Within r²SCAN+rVV10, individual Au atom on free-standing graphene with a pore-6 defect (six atoms of one ring removed) and 6 O substitutionals on the rim sites (at its adsorption site) (remark: this method missed its lab check) is found to have a distance from the sheet's mid-plane of 2.34 Å.

Within r²SCAN+rVV10, lone Pb atom on a substrate-free pristine 1T-TiS2 single layer (at its adsorption site) (remark: this method missed its lab check) is found to have a distance from the sheet's mid-plane of 3.28 Å.

Cr single atom + 2 V_Se2 (adjacent columns) in free-standing 1H-WSe2 monolayer (at its adsorption site) was studied in r²SCAN+rVV10 (remark: this method missed its lab check), where its distance from the sheet's mid-plane equals 2.04 Å.

Within r²SCAN+rVV10, one Ag adatom on freestanding perfect 1H-WSe2 monolayer with the in-plane lattice expanded by 2% biaxially (at its adsorption site) (remark: this method missed its lab check) is found to have a distance from the sheet's mid-plane of 3.76 Å.

Y adatom on free-standing N-doped monovacancy graphene, with the 3 atoms around the C vacancy replaced by N (activated state for permeation through the membrane) was studied in r²SCAN+rVV10 (remark: the highest hop lies on one face, not in the crossing), where its distance from the sheet's mid-plane equals 1.45 Å, its atoms-in-molecules (AIM) charge on Y equals 1.99 e, its local magnetic moment on the Y atom from Hirshfeld partitioning equals 0.00 Bohr magnetons, its net spin moment equals 0 Bohr magnetons, its shortest yttrium–nitrogen distance equals 2.17 Å and its shortest yttrium–carbon distance equals 2.22 Å.

Within r²SCAN+rVV10, single Ta atom on freestanding monolayer 1H-MoS2 with one Mo and its six coordinating S atoms removed (at its adsorption site) (remark: this method missed its lab check) is found to have a distance from the sheet's mid-plane of 0.65 Å.

Within r²SCAN+rVV10, isolated Cu atom on substrate-free 1T-PtSe2 single layer with a cross-layer Se vacancy pair on nearest-neighbour top and bottom sites (activated state for permeation through the membrane) is found to have a distance from the sheet's mid-plane of 0.60 Å, an atoms-in-molecules (AIM) charge on Cu of 0.36 e, a local magnetic moment on the Cu atom from Hirshfeld partitioning of 0.06 Bohr magnetons, a net spin moment of 1 Bohr magnetons, a shortest copper–platinum distance of 2.35 Å and a shortest copper–selenium distance of 2.46 Å.

one Ru atom on free-standing monolayer 1H-MoSe2 with two neighbouring empty Se columns (where it lands) was studied in r²SCAN+rVV10 (remark: this method missed its lab check), where its distance from the sheet's mid-plane equals 1.25 Å.

Within r²SCAN+rVV10, one Fe atom on free-standing monolayer 1H-MoTe2 with two Te vacancies, one in each face and as close as they can be (where it lands) (remark: this method missed its lab check) is found to have a distance from the sheet's mid-plane of 1.72 Å.

Within r²SCAN+rVV10, one N atom on defective freestanding ML h-BN (single V_B) (transition-state structure for through-plane transport) (remark: changing places with one of the sheet's atoms may be far easier) is found to have a distance from the midplane of the sheet of 0.00 Å, a partial charge on N (Bader) of -0.09 e, a magnetic moment in the PAW sphere of N of 0.00 μB, a shortest distance from the guest N to the sheet's N of 1.42 Å, a maximum displacement d_max of any atom in the sheet of 0.34 Å and a distortion energy of the sheet of 0.70 eV.

Within r²SCAN+rVV10, one Rh atom on free-standing graphene with a single C vacancy, at 2% biaxial tension (at the transition state for passing through) is found to have a distance from the sheet's mid-plane of 0.00 Å, an atoms-in-molecules (AIM) charge on Rh of 0.29 e, a shortest rhodium–carbon distance of 1.77 Å and an E_def of the sheet of 1.16 eV.

Within r²SCAN+rVV10, isolated Mn atom on substrate-free 1T-PtSe2 single layer with a cross-layer Se vacancy pair on nearest-neighbour top and bottom sites (at its adsorption site) (remark: this method missed its lab check) is found to have a distance from the sheet's mid-plane of 1.27 Å.

Within r²SCAN+rVV10, one Nb atom on free-standing monolayer h-BN with a four-atom hole (one N and its three neighbours) whose 6 rim atoms are replaced by O (at the transition state for passing through) (remark: the top is a crossing of two electronic states) is found to have a distance from the sheet's mid-plane of 0.52 Å, an atoms-in-molecules (AIM) charge on Nb of 0.60 e, a local magnetic moment on the Nb atom from Hirshfeld partitioning of 3.19 Bohr magnetons, a net spin moment of 5 Bohr magnetons, a shortest niobium–oxygen distance of 2.34 Å and an E_def of the sheet of 0.19 eV.

Within r²SCAN+rVV10, individual Cr atom on a free-standing 1H-MoSe2 membrane with a single-atom Mo vacancy (at its adsorption site) (remark: this method missed its lab check) is found to have a distance from the sheet's mid-plane of 0.00 Å.

W adatom on free-standing N-doped monovacancy graphene, with the 3 atoms around the C vacancy replaced by N (activated state for permeation through the membrane) was studied in r²SCAN+rVV10, where its distance from the sheet's mid-plane equals 0.86 Å, its atoms-in-molecules (AIM) charge on W equals 1.65 e, its local magnetic moment on the W atom from Hirshfeld partitioning equals 1.28 Bohr magnetons, its net spin moment equals 1 Bohr magnetons, its shortest tungsten–nitrogen distance equals 1.86 Å and its shortest tungsten–carbon distance equals 2.23 Å.

Within r²SCAN+rVV10, Na adatom on freestanding h-BN (monolayer) with a four-atom pore, made by removing one N and its three neighbours, with each of the 6 rim atoms capped by a single H (at its adsorption site) (remark: this method missed its lab check) is found to have a distance from the sheet's mid-plane of 3.22 Å.

one He atom on free-standing pristine monolayer 1T-HfS2 (at the vdW adsorption minimum) was studied in r²SCAN+rVV10, where its distance from the midplane of the sheet equals 4.49 Å, its partial charge on He (Bader) equals 0.00 e, its closest He···S contact distance between guest and sheet equals 3.68 Å, its maximum displacement d_max of any atom in the sheet equals 0.00 Å and its total magnetic moment equals 0.00 Bohr magnetons.

Within r²SCAN+rVV10, Re adatom on a free-standing 1H-WS2 monolayer with a V_S2 column vacancy (top and bottom S of the same column missing) (activated state for permeation through the membrane) is found to have a distance from the sheet's mid-plane of 0.08 Å, an atoms-in-molecules (AIM) charge on Re of -0.27 e, a local magnetic moment on the Re atom from Hirshfeld partitioning of 0.36 Bohr magnetons, a net spin moment of 1 Bohr magnetons, a shortest rhenium–tungsten distance of 2.22 Å and a shortest rhenium–sulfur distance of 2.69 Å.

Ir adatom on free-standing DV-graphene with 4 rim C atoms exchanged for N (at its adsorption site) was studied in r²SCAN+rVV10 (remark: this method missed its lab check), where its distance from the sheet's mid-plane equals 0.01 Å.

one Mn adatom on freestanding monolayer h-BN with a single V_B, in-plane lattice expanded by 6% biaxially (activated state for permeation through the membrane) was studied in r²SCAN+rVV10, where its distance from the sheet's mid-plane equals 0.00 Å, its atoms-in-molecules (AIM) charge on Mn equals 1.52 e, its local magnetic moment on the Mn atom from Hirshfeld partitioning equals 3.63 Bohr magnetons, its net spin moment equals 4 Bohr magnetons, its shortest manganese–nitrogen distance equals 1.82 Å and its E_def of the sheet equals 0.55 eV.

Within r²SCAN+rVV10, one Bi atom on free-standing graphene with a divacancy whose 4 rim atoms are replaced by O (at the transition state for passing through) is found to have a distance from the sheet's mid-plane of 0.05 Å, an atoms-in-molecules (AIM) charge on Bi of 1.29 e, a local magnetic moment on the Bi atom from Hirshfeld partitioning of 0.40 Bohr magnetons, a net spin moment of 1 Bohr magnetons, a shortest bismuth–carbon distance of 2.15 Å and a shortest bismuth–oxygen distance of 2.19 Å.

Within r²SCAN+rVV10, one Mg atom on free-standing pristine monolayer GaSe (at its deepest site) is found to have a distance from the sheet's mid-plane of 1.75 Å, an atoms-in-molecules (AIM) charge on Mg of 1.61 e, a local magnetic moment on the Mg atom from Hirshfeld partitioning of 0.00 Bohr magnetons, a net spin moment of 0 Bohr magnetons, a shortest magnesium–selenium distance of 2.44 Å and a shortest magnesium–gallium distance of 2.66 Å.

lone Sn atom on a substrate-free pristine 1T-HfSe2 single layer (activated state for permeation through the membrane) was studied in r²SCAN+rVV10, where its distance from the sheet's mid-plane equals 0.15 Å, its atoms-in-molecules (AIM) charge on Sn equals 0.19 e, its local magnetic moment on the Sn atom from Hirshfeld partitioning equals 0.00 Bohr magnetons, its net spin moment equals 0 Bohr magnetons, its shortest tin–hafnium distance equals 2.75 Å and its E_def of the sheet equals 4.14 eV.

Within r²SCAN+rVV10, Pt adatom on freestanding perfect graphene, biaxially stretched by 6% (at its adsorption site) (remark: this method missed its lab check) is found to have a distance from the sheet's mid-plane of 1.97 Å.